Computed values

α-quartz SiO2, N_O–Na_i pair, charge +1, spin 1/2, about C1 symmetry, nucleus: O with 2 Si at 1.61 Å, 2.67 Å from the atom with the most spin by r²SCAN on HSE06 geometries => ¹⁷O quadrupole coupling constant -4.98 MHz, Voronoi atomic spin population ρ 0.029 electrons
B4 ZnO, Ni_Zn defect, charge 0, spin 1, about Cs symmetry, nucleus: O with 4 Zn at 1.97 to 1.98 Å, 4.95 Å from the atom with the most spin by r²SCAN on HSE06 geometries => ¹⁷O quadrupole coupling constant -0.11 MHz, Voronoi atomic spin population ρ 0.003 electrons
monoclinic HfO2, Al_Hf–Nb_Hf pair, charge -1, spin 1/2, about C1 symmetry, nucleus: O with 1 Nb at 2.03 Å and 2 Hf at 2.08 to 2.10 Å, 2.03 Å from the atom with the most spin by r²SCAN on HSE06 geometries => ¹⁷O quadrupole coupling constant 2.50 MHz, Voronoi atomic spin population ρ 0.035 electrons
rutile TiO2 (P42/mnm), Al on Ti's site next to F on O's site, charge -1, spin 1/2, about C1 symmetry, nucleus: O with 1 Al at 1.88 Å and 2 Ti at 1.89 to 1.98 Å, 1.98 Å from the atom with the most spin by r²SCAN on HSE06 geometries => ¹⁷O quadrupole coupling constant 1.82 MHz, Voronoi atomic spin population ρ -0.006 electrons
hexagonal La2O3 (P-3m1), Ge on La's site next to N on O's site, charge +3, spin 1/2, on the O site with 4 La at a mean 2.39 Å, about C1 symmetry, nucleus: O with 5 La at 2.42 to 2.99 Å, 3.08 Å from the atom with the most spin by r²SCAN on HSE06 geometries => ¹⁷O quadrupole coupling constant 0.75 MHz, Voronoi atomic spin population ρ 0.036 electrons
HfSiO4 (I41/amd, #141), B_Si–H_i pair, charge +1, spin 1/2, about C1 symmetry, nucleus: O with 1 B at 1.41 Å and 2 Hf at 2.17 to 2.28 Å, 2.44 Å from the atom with the most spin by r²SCAN on HSE06 geometries => ¹⁷O quadrupole coupling constant -3.69 MHz, Voronoi atomic spin population ρ 0.106 electrons
sapphire (Al2O3), S_O defect, charge +1, spin 1/2, about C2 symmetry, nucleus: O with 4 Al at 1.87 to 2.07 Å, 2.69 Å from the atom with the most spin, mean of 2 alike by r²SCAN on HSE06 geometries (remark: this charge is never the stable one) => ¹⁷O quadrupole coupling constant 2.05 MHz, Voronoi atomic spin population ρ 0.088 electrons
monoclinic ZrO2 (P21/c), Os on Zr's site, charge -3, spin 1/2, about C1 symmetry, nucleus: O with 1 Os at 2.01 Å and 3 Zr at 2.09 to 2.24 Å, 2.01 Å from the atom with the most spin by PBEsol on HSE06 geometries (remark: this charge is never the stable one; the sign means little, as η is near 1) => ¹⁷O quadrupole coupling constant 1.86 MHz
zircon (ZrSiO4), La_Zr–V_O pair, charge -2, spin 1/2, about Cs symmetry, nucleus: O with 1 Si at 1.72 Å and 2 Zr at 2.08 to 2.21 Å, 4.37 Å from the atom with the most spin, mean of 2 alike by r²SCAN on HSE06 geometries (remark: the sign means little, as η is near 1) => ¹⁷O quadrupole coupling constant 2.10 MHz
HfZrO4 (Pc), W on Hf's site next to interstitial O, polar orthorhombic phase, Hf and Zr in alternate (001) planes, charge +1, spin 1/2, about C1 symmetry, nucleus: O with 1 W at 1.95 Å, 1 O at 1.97 Å and 2 Zr at 2.31 to 2.53 Å, part of the defect and with the most spin by r²SCAN on HSE06 geometries (remark: this charge is never the stable one) => ¹⁷O quadrupole coupling constant -6.26 MHz, Voronoi atomic spin population ρ 0.564 electrons
periclase (MgO), Sc_Mg–Ti_Mg pair, charge +1, spin 1, about C2v symmetry, nucleus: O with 5 Mg at 2.08 to 2.12 Å and 1 Ti at 2.16 Å, 2.16 Å from the atom with the most spin, mean of 2 alike by hybrid DFT (HSE06) (remark: the sign means little, as η is near 1) => ¹⁷O quadrupole coupling constant 0.34 MHz, ηQ 0.95
beta-Ga2O3, Al_Ga–Zn_Ga pair, charge 0, spin 1/2, on the Ga site with 4 O at a mean 1.84 Å and the Ga site with 6 O at a mean 2.00 Å, about C1 symmetry, nucleus: O with 3 Ga at 1.86 to 2.00 Å, 2.45 Å from the atom with the most spin by r²SCAN on HSE06 geometries => ¹⁷O quadrupole coupling constant 1.76 MHz, Voronoi atomic spin population ρ 0.210 electrons
C-type Y2O3, N_O–V_O pair, charge 0, spin 1/2, about C1 symmetry, nucleus: O with 4 Y at 2.18 to 2.35 Å, 6.21 Å from the atom with the most spin by r²SCAN on HSE06 geometries => ¹⁷O quadrupole coupling constant -0.86 MHz, Voronoi atomic spin population ρ 0.011 electrons
InGaZnO4 (P2/m), W on In's site next to a vacancy of Zn, Ga and Zn ordered in rows, charge 0, spin 1/2, on the In site with 6 O at a mean 2.19 Å, about C1 symmetry, nucleus: O with 1 Ga at 1.92 Å, 2 In at 2.16 to 2.19 Å and 1 W at 2.60 Å, 2.6 Å from the atom with the most spin by DD-PBE0 on HSE06 geometries (remark: sensitive to the k-mesh) => ¹⁷O quadrupole coupling constant -1.77 MHz, Voronoi atomic spin population ρ 0.012 electrons